First-principles data

4H-SiC, complex of a Si-site vacancy and interstitial O, 4H polytype, charge +1, spin 1/2, on the hexagonal site of Si, about Cs symmetry, nucleus: Si with 4 C at 1.87 to 1.90 Å, 4.57 Å from the atom with the most spin, mean of 2 alike
functional: r2SCAN on HSE06 geometries
remark: a lower, rearranged state exists; the isotropic part lacks core polarization
²⁹Si Fermi contact term: -10.7 MHz
silicon-29 dipolar hyperfine coupling constant (A∥ − A<sub>iso</sub>)/2: -1.35 MHz

the reaction CH2OH* → HCHO* + H* on Al/Co-terminated CoAl(110)
functional: harmonic transition-state theory on rev-vdW-DF2
remark: this method missed its lab check on barriers
log10(k<sub>f</sub>/s⁻¹) at 200 °C: 7.6
log10(k<sub>f</sub>/s⁻¹) at 300 °C: 8.6
log10(k<sub>f</sub>/s⁻¹) at 400 °C: 9.3
lg(k<sub>rev</sub>/s⁻¹) at 300 °C, site-normalised, unit coverages: -0.9

wurtzite Al<sub>0.67</sub>Sc<sub>0.33</sub>N:Zn (12.5% of cation sites) with compensating N vacancies (4.17% of N sites), zero stress, single Al<sub>26</sub>Sc<sub>16</sub>Zn<sub>6</sub>N<sub>46</sub> SQS, homogeneous polarization switching via the nonpolar h-BN-like phase
functional: r2SCAN+rVV10
remark: this method missed its lab check; real films switch at far lower fields
intrinsic coercive field from the maximum slope of the switching path, forward: 13.0 MV/cm
intrinsic coercive field from the maximum slope of the switching path, backward: 6.3 MV/cm

wurtzite GaN with 41.7% Sc on the cation sublattice, (0001) film, -3% biaxial strain, one Ga<sub>28</sub>Sc<sub>20</sub>N<sub>48</sub> SQS
functional: LDA
remark: not checked against measurements
static k value perpendicular to the c-axis at fixed strain: 10.87
static dielectric tensor component ε<sub>33</sub> at fixed strain: 12.40

F-atom loss on electron ionization of gaseous RuF(CO)<sub>3</sub> (products: Ru(CO)<sub>3</sub>⁺ + F + 2 e⁻)
functional: CCSD(T)//ωB97X-D3(BJ)
remark: not checked against measurements
thermochemical threshold E<sub>th</sub>(0 K): 11.71 eV

aqueous conversion of [Ge(C4H4O6)(OH)2(H2O)] (trigonal bipyramidal, singlet, ligand bound by 1 alcohol O and 1 carboxyl O, protonated at alcohol O and carboxyl O) to [Ge(C4H5O6)(OH)3] (tetrahedral, singlet, ligand bound by 1 alcohol O, protonated at alcohol O and carboxyl O ×2), balanced by liquid water; ligand, in any protonation state: L-tartrate
functional: r2SCAN-D4/SMD//B3LYP-D4 with no outer waters
remark: not checked against measurements
ΔG⦵ at 25 °C: 13.3 kJ mol⁻¹

oxidative addition (OA) saddle point of the gas-phase reaction PtCl₂(CO)₂ + HI → PtHCl₂I(CO)₂, singlet path
functional: ωB97X-D3(BJ)
bond-breaking I···H distance: 1.84 angstrom
Mayer bond order (MBO) of the I–H bond being broken: 0.60
length of the forming Pt–I bond: 2.72 angstrom
MBO of the forming Pt–I bond: 0.51
length of the forming Pt–H bond: 1.72 angstrom
MBO of the forming Pt–H bond: 0.37

TiN/o-Hf<sub>0.5</sub>Zr<sub>0.5</sub>O<sub>2</sub>/TiN stack in short circuit ((001)-oriented Pca2_1 film, Ti-terminated (111) electrodes), 8 cation planes thick, ordered alloy, at +2% biaxial strain, rock-salt TiN strained to fit the film, abrupt single-domain model, polarization counted from cubic fluorite
functional: PBEsol with a finer k-mesh on r2SCAN+rVV10 geometries
remark: the same calculation in r2SCAN+rVV10 missed its lab check; a band edge is near the Fermi level in r2SCAN+rVV10, so carriers may spill into the film; includes any change in the interface's bonding
electron barrier change ΔΦ<sub>n</sub> upon polarization switching (away from the electrode minus toward it): 0.35 eV

HCOOH adsorbed on Mo(321)
functional: r2SCAN+rVV10//rev-vdW-DF2
remark: the same calculation in rev-vdW-DF2 missed its lab check
adsorption energy E<sub>ads</sub> (negative = bound): -2.05 eV
E<sub>form</sub> (ref. H<sub>2</sub>O(g), CH<sub>4</sub>(g), H<sub>2</sub>(g)): 0.20 eV

H-atom loss on electron ionization of gaseous InH<sub>3</sub> (products: InH<sub>2</sub>⁺ + H + 2 e⁻)
functional: ωB97M-V//ωB97X-D3(BJ)
remark: not checked against measurements
thermochemical threshold E<sub>th</sub>(0 K): 9.72 eV

(101) face of alpha-cristobalite SiO<sub>2</sub> carrying 4.9 hydroxyls per square nanometre as single silanols, C atom (in C6H17HfN2; bonded to 3 H and N; 3.2 Å above the adsorbate-free surface's top heavy atom) of the adsorbed product of the step O-Hf(NEtMe)3* + H2 → O-HfH(NEtMe)2* + HNEtMe (earlier: Hf(NEtMe)4 binds at O-H and loses NEtMe as HNEtMe), at a coverage of 0.61/nm²
functional: PBEsol ΔSCF on r2SCAN+rVV10 geometries
remark: not checked against measurements; the product may have lower forms
change in C 1s binding energy from its value for C bonded to 3 H and one N in tetrakis(ethylmethylamido)hafnium(IV) vapour: 0.44 eV

reaction RhCp(CO)2* + O* → RhCp(CO)* + CO2* on Rh(111) precovered with 10.2 O per nm², cell cross-section 1.57 nm^2
functional: r2SCAN+rVV10//rev-vdW-DF2
remark: the same calculation in rev-vdW-DF2 missed its lab check on clean surfaces' barriers; the slab's lower magnetic state isn't used
E<sub>act</sub> vs. separately adsorbed reactants: 1.23 eV

LaF3(0001), ligand transfer F* + SiCl4 → Cl* + SiFCl3, which hands Cl to a top La atom (originally bonded to 9 F; already with 2 Cl in place of as many F), 1.33 nm² cell
functional: r2SCAN+rVV10
remark: not checked against measurements
adsorption energy E<sub>ads</sub> prior to reaction, with negative values for exothermic adsorption: -0.65 eV

dangling bond of N3≡Si• type near the Si<sub>3</sub>N<sub>4</sub> interface with both polar faces of Al<sub>0.25</sub>Ga<sub>0.75</sub>N, 1.0 Å into the amorphous Si3N4 from interface 2, the N face, (000-1), of Al0.25Ga0.75N against Si3N4, total charge 0, reaction: Si• + H2 → Si-H + H
functional: LC-ωPBE
remark: one path at one site in one model; not checked against measurements
ΔE‡ (forward): 0.60 eV

interstitial O at the metastable form of the coincidence interface of Al-terminated θ-CuAl2(001) with Ta-terminated WC-type TaN(0001), one solute per 1.08 nm² of interface, lattice-matched at 3:15 surface cells with a 15° twist, mismatch strain of 0.1% and -3.7% taken up by TaN
functional: GGA-PBEsol
remark: the same calculation in r2SCAN missed its lab check; an idealized interface, with no sites tried inside the TaN; the clean interface may be only metastable; the conductor would break within itself first; the fracture surfaces are metastable
solute-induced change in the work of separation per solute atom in the Rice-Wang model, solute on the TaN side after fracture (negative = embrittling): -1.27 eV

reaction in water of the OH⁻ anion with the silicon nitride model compound Si(NH₂)₃-NHSi(OH)₃ to break the Si–N bond, 3 further explicit waters, etchant at 1 mol/L, an alternative to the lowest path found, associative path
functional: ωB97M-V/SMD//B3LYP-D4
remark: this method missed its lab check; ωB97M-V's Si-N barriers are far below those from measured etch rates
ΔG‡(25 °C, largest rise from reactants or any earlier minimum): 56.5 kJ mol⁻¹

Co in P6<sub>3</sub>/mmc, [2-1-10] tensile test under a steady hydrostatic tensile preload of 2 GPa, otherwise free to deform, stress and strain zeroed after preloading
functional: GGA-PBEsol
volumetric strain at a tensile strain of 1%: 0.4 %
volumetric strain at a tensile strain of 2.5%: 1.0 %
volumetric strain at a tensile strain of 5%: 1.9 %
volumetric strain at a tensile strain of 6.2%: 2.3 %
volumetric strain at a tensile strain of 7.5%: 2.6 %
volumetric strain at a tensile strain of 8.4%: 2.7 %

intermediate in the gas-phase ligand metathesis ScBr₃ + AlCl₃ → ScBr₂Cl + AlBrCl₂, singlet, with both the old and the new bonds
functional: ωB97X-D3(BJ)
Sc-Br internuclear distance for the bond broken in going from reactants to products: 2.59 angstrom
Mayer bond order of the Sc–Br bond broken in the reaction: 0.64
Al-Cl internuclear distance for the bond broken in going from reactants to products: 2.25 angstrom
Mayer bond order of the Al–Cl bond broken in the reaction: 0.70
d(Sc–Cl) for the bond formed by the reaction: 2.45 angstrom
MBO of the Sc–Cl bond that forms in the reaction: 0.61

amorphous In-Ga-Zn oxide (In:Ga:Zn = 4:1:1), In atom (bonded to 5 O; 2.48 Å from the defect) at an O vacancy (charge +2; the missing O was bonded to 3 In and 1 Zn; nearest metals In at 2.4 Å, In at 2.4 Å, In at 2.5 Å, Zn at 2.5 Å and Zn at 3.2 Å)
functional: r²SCAN
remark: not checked against measurements; a learned potential made the glass; without the cell's charged background, about 0.2 eV higher per unit of positive charge; with the core hole its sign may differ
ΔE<sub>B</sub>(In 1s, initial state) with respect to the pristine-film In average: 0.52 eV
In 1s binding energy shift in the initial-state approximation, relative to the same atom without the defect: 0.60 eV

interstitial N at the (112)[1-10] symmetric tilt grain boundary in C11b MoSi2, solute coverage 2.44 atoms/nm²
functional: PBEsol + Landauer transport
remark: the same calculation in r2SCAN missed its lab check on pure metals' clean boundaries; may not be converged; sensitive to the cell, as the crystal has few channels
additional specific resistance due to the solute: 13.9 fΩ m²
specific resistance: 27.6 fΩ m²
electron reflection coefficient R (mean): 79.9 %
G/A (Landauer): 0.02900 ×10¹⁵ S/m²

substitutional N on the O site in amorphous In-Ga-O (In:Ga = 2:1), Q = 0, N coordination: 3 × In at 2.09, 2.12, 2.16 Å
functional: r²SCAN
remark: a learned potential made the glass
q<sub>Bader</sub> of that N: -1.11 e

bare Cu(111) surface, reaction [C2H5O]* + HfCp(NMe2)3 → NMe2* + [C2H5O]Hf(C5H5)(NMe2)2 (HfCp(NMe2)3 = (cyclopentadienyl)tris(dimethylamido)hafnium) at a full inhibitor layer of ethanol (bound by EtOH → C2H5O* + ½ H2; 4.7 per nm²), less one molecule per cell,, 1.48 nm² periodic slab, gas held at 10 Pa
functional: transition-state theory on rev-vdW-DF2//r2SCAN+rVV10
remark: not checked against measurements; from a constrained structure, not a true saddle; with estimated vibrations
Arrhenius activation energy for reaction from the adsorbed state (250 °C): 0.63 eV
log10(k/s⁻¹) from the adsorbed state at 250 °C: 6.7
log k<sub>b</sub> (base 10, backward reaction, s⁻¹) at 250 °C: 3.1
log10 of the reactive sticking probability at 250 °C: -6.8

gas-phase reaction BH2OCH(CH2N(CH3)2)(CH3) → CH3N(CH3)CH2CHCH2 + BH2OH
functional: RPBE//PBE0-D3(BJ)
remark: not checked against measurements
heat of reaction, ΔH, at 298 K: 56.9 kJ mol⁻¹

low-density a-InGaZnO<sub>4</sub> model with ρ = 4.75 g·cm⁻³, mean spectrum of 8 random O atoms, defect-free, melt-quenched sample 4, broadened by 1 eV, energy scale aligned to the experimental peak of ZnO
functional: LAK with a full core hole on r2SCAN geometries
remark: such values missed their lab check; a learned potential made the glass
O K-edge onset energy (σ = 0.25 Mb): 531.57 eV
E<sub>centroid</sub> (O K-edge XAS, 528–548 eV): 538.47 eV
O K-edge XAS peak position (only peak): 534.3 eV